| compound | method | remark | result |
|---|---|---|---|
| gas-phase reaction SnMe3(NEt2) → SnMe2(NEt2) + Me | r²SCAN-D4//PBE0-D3(BJ) | - | bond-breaking enthalpy at 298 K 244.9 kJ/mol |
| gas-phase reaction Sn(NH2)(NMe2)3 → Sn(NH2)(NMe2)2 + NMe2 | PBE0-D3(BJ) | not checked against measurements | bond-breaking enthalpy at 298 K 214.9 kJ/mol; reaction entropy at a temperature of 298 K and a pressure of 1 bar 197 J/(mol K) |
| gas-phase reaction Zr(SiH3)(NMe2)3 → Zr(SiH3)(NMe2)2 + NMe2 | ωB97M(2)//PBE0-D3(BJ) | not checked against measurements | bond-breaking enthalpy at 298 K 403.7 kJ/mol |
| gas-phase reaction Zr(NMe2)3(NEtMe) → Zr(NMe2)3 + NEtMe | PBE0-D3(BJ) | not checked against measurements | bond-breaking enthalpy at 298 K 352.5 kJ/mol; reaction entropy at a temperature of 298 K and a pressure of 1 bar 189 J/(mol K) |